Sc2N3 (space group P-3m1); DFT (PBEsol); volume per atom: 11.3 Å^3/atom